{"compound": "intermetallic Hf4Ir3Cu", "space_group": "I4/mmm", "method": "r²SCAN", "plasma frequency [eV]": 3.91, "rms Fermi velocity [×10⁵ m/s]": 4.36, "resistivity times mean free path [×10⁻¹⁶ Ω m²]": 14.9, "lowest plasma frequency [eV]": 3.72, "highest plasma frequency [eV]": 4.00, "resistivity times mean free path along best axis [×10⁻¹⁶ Ω m²]": 14.1}
{"compound": "intermetallic BaPdPtIn2", "space_group": "P4/nmm", "method": "r²SCAN", "plasma frequency [eV]": 4.36, "rms Fermi velocity [×10⁵ m/s]": 5.57, "resistivity times mean free path [×10⁻¹⁶ Ω m²]": 15.2, "lowest plasma frequency [eV]": 2.87, "highest plasma frequency [eV]": 4.94, "resistivity times mean free path along best axis [×10⁻¹⁶ Ω m²]": 11.5}
{"compound": "La4YP5", "space_group": "I4/m", "method": "r²SCAN+rVV10", "plasma frequency [eV]": 0.44, "rms Fermi velocity [×10⁵ m/s]": 2.94, "resistivity times mean free path [×10⁻¹⁶ Ω m²]": 812}
{"compound": "intermetallic SrLaAu3", "space_group": "Cmcm", "method": "r²SCAN", "plasma frequency [eV]": 3.50, "rms Fermi velocity [×10⁵ m/s]": 5.07, "resistivity times mean free path [×10⁻¹⁶ Ω m²]": 22.4, "lowest plasma frequency [eV]": 2.20, "highest plasma frequency [eV]": 4.40, "resistivity times mean free path along best axis [×10⁻¹⁶ Ω m²]": 15.2}
{"compound": "CaAu8Sn2", "space_group": "Immm", "method": "r²SCAN", "plasma frequency [eV]": 5.38, "rms Fermi velocity [×10⁵ m/s]": 8.66, "resistivity times mean free path [×10⁻¹⁶ Ω m²]": 15.4, "lowest plasma frequency [eV]": 4.67, "highest plasma frequency [eV]": 6.46, "resistivity times mean free path along best axis [×10⁻¹⁶ Ω m²]": 11.2}
{"compound": "intermetallic Pr2MgNi2", "space_group": "P4/mbm", "method": "r²SCAN", "plasma frequency [eV]": 3.20, "rms Fermi velocity [×10⁵ m/s]": 3.65, "resistivity times mean free path [×10⁻¹⁶ Ω m²]": 18.7, "lowest plasma frequency [eV]": 2.98, "highest plasma frequency [eV]": 3.59, "resistivity times mean free path along best axis [×10⁻¹⁶ Ω m²]": 14.2}
{"compound": "intermetallic VRuBi", "space_group": "P4/nmm", "method": "r²SCAN+rVV10", "plasma frequency [eV]": 3.43, "rms Fermi velocity [×10⁵ m/s]": 3.81, "resistivity times mean free path [×10⁻¹⁶ Ω m²]": 16.6, "lowest plasma frequency [eV]": 2.08, "highest plasma frequency [eV]": 3.94, "resistivity times mean free path along best axis [×10⁻¹⁶ Ω m²]": 12.6}
{"compound": "intermetallic Ni3CuGa2", "space_group": "P4/mmm", "method": "r²SCAN", "plasma frequency [eV]": 5.95, "rms Fermi velocity [×10⁵ m/s]": 5.92, "resistivity times mean free path [×10⁻¹⁶ Ω m²]": 8.86, "lowest plasma frequency [eV]": 4.62, "highest plasma frequency [eV]": 6.51, "resistivity times mean free path along best axis [×10⁻¹⁶ Ω m²]": 7.36}
{"compound": "LuCuSi (lutetium copper silicide)", "space_group": "P6_3/mmc", "method": "r²SCAN", "plasma frequency [eV]": 3.23, "rms Fermi velocity [×10⁵ m/s]": 4.46, "resistivity times mean free path [×10⁻¹⁶ Ω m²]": 24.9, "lowest plasma frequency [eV]": 2.27, "highest plasma frequency [eV]": 3.62, "resistivity times mean free path along best axis [×10⁻¹⁶ Ω m²]": 20.3}
{"compound": "BaZnBiAs (barium zinc bismuth arsenide)", "space_group": "I4/mmm", "method": "r²SCAN+rVV10", "plasma frequency [eV]": 3.85, "rms Fermi velocity [×10⁵ m/s]": 11.3, "resistivity times mean free path [×10⁻¹⁶ Ω m²]": 45.7, "lowest plasma frequency [eV]": 1.11, "highest plasma frequency [eV]": 4.65, "resistivity times mean free path along best axis [×10⁻¹⁶ Ω m²]": 33.9}
{"compound": "M23C6-type Mo2Cr21C6", "method": "r²SCAN", "plasma frequency [eV]": 1.06, "rms Fermi velocity [×10⁵ m/s]": 0.82, "resistivity times mean free path [×10⁻¹⁶ Ω m²]": 39.3, "spin polarisation of current [%]": 8}
{"compound": "TaV4Sb4 (tantalum vanadium antimonide)", "space_group": "I4/m", "method": "r²SCAN", "plasma frequency [eV]": 1.46, "rms Fermi velocity [×10⁵ m/s]": 1.96, "resistivity times mean free path [×10⁻¹⁶ Ω m²]": 48.0, "lowest plasma frequency [eV]": 1.16, "highest plasma frequency [eV]": 1.93, "resistivity times mean free path along best axis [×10⁻¹⁶ Ω m²]": 28.6}
{"compound": "intermetallic Cu5Au4Zn2", "space_group": "P2/m", "method": "r²SCAN", "plasma frequency [eV]": 6.53, "rms Fermi velocity [×10⁵ m/s]": 9.13, "resistivity times mean free path [×10⁻¹⁶ Ω m²]": 11.2, "lowest plasma frequency [eV]": 6.28, "highest plasma frequency [eV]": 6.90, "resistivity times mean free path along best axis [×10⁻¹⁶ Ω m²]": 10.4}
{"compound": "Ti2Nb4C3S3", "space_group": "C2/c", "method": "r²SCAN", "plasma frequency [eV]": 3.79, "rms Fermi velocity [×10⁵ m/s]": 4.91, "resistivity times mean free path [×10⁻¹⁶ Ω m²]": 17.5, "lowest plasma frequency [eV]": 2.63, "highest plasma frequency [eV]": 4.34, "resistivity times mean free path along best axis [×10⁻¹⁶ Ω m²]": 13.8}
{"compound": "intermetallic Sc4Ga3Sn", "space_group": "Imm2", "method": "r²SCAN", "plasma frequency [eV]": 2.68, "rms Fermi velocity [×10⁵ m/s]": 2.77, "resistivity times mean free path [×10⁻¹⁶ Ω m²]": 21.1, "lowest plasma frequency [eV]": 2.28, "highest plasma frequency [eV]": 3.23, "resistivity times mean free path along best axis [×10⁻¹⁶ Ω m²]": 15.2}
{"compound": "La2Pd15Ag2", "space_group": "R-3m", "method": "r²SCAN", "plasma frequency [eV]": 3.09, "rms Fermi velocity [×10⁵ m/s]": 2.47, "resistivity times mean free path [×10⁻¹⁶ Ω m²]": 15.4, "lowest plasma frequency [eV]": 3.08, "highest plasma frequency [eV]": 3.11, "resistivity times mean free path along best axis [×10⁻¹⁶ Ω m²]": 15.3}